Q: What does DFT-r2SCAN give for Co4AlGe3 (R3)?
A: The E_f is -0.2 eV atom⁻¹.

Task: estimate the DFT-r2SCAN result for MgZrPt (Pnma).
Answer: E_f -0.9 eV atom⁻¹

Task: estimate the DFT-r2SCAN result for MnFeSi (Pnma).
Answer: E_f -0.4 eV atom⁻¹

Q: What does DFT-r2SCAN give for Hf5RuRh4 (P4/mmm)?
A: The E_f is -0.9 eV atom⁻¹.